First-principles data

crystal, space group, system, theory, work function [eV], expt.
TiTaRu2, P4/mmm, "(110) surface, 6.5 Å film", PBE, 4.7, -
cubic Pd, "Fm-3m, #225", "(001) facet, 5.9 Å film", PBE, 5.1, "Pd (Fm-3m): work function 4.97 eV (after 1000 h outgassing at 900 K, photoelectric)"
cubic In₃Lu, "Pm-3m, #221", "(111) facet, 7.8 Å film", BLYP, 3.4, -
hexagonal Nb₃Te₄, "P6₃/m, #176", "(0001) facet, 7.3 Å film", r2SCAN, 4.5, -
MgCdZn2O4, Amm2, "(010) surface, 11.8 Å film", LDA, 5.7, -
Au, -, "(311) surface slab, about 12 Å thick, with Co for the outermost Au", PBE, 5.1, -
Cr2Al, -, "(110) film, about 8 Å thick", r2SCAN, 5.0, -
orthorhombic NbTa₂CN₂, "Amm2, #38", "(010) facet, 4.6 Å film", r2SCAN, 4.5, -